When Cd_Mg in MgYIn (P31m, No. 157) (1 of 9 replaced) is calculated with PBEsol, the substitution energy is -0.14 eV.
We ran PET-OMAD-S (machine-learned potential) on Al substituting for Ge (site 5 of 5) in Sn3Ge5Si4 (Cm) (1 in 15) and found that its substitution energy is 0.25 eV.